Calculated properties

formula & space group & functional & mean atomic volume [A^3/atom] \\
\hline
hexagonal C3Mo2W & P-6m2, No. 187 & SevenNet-l3i5 (machine-learned potential) & 10.5 \\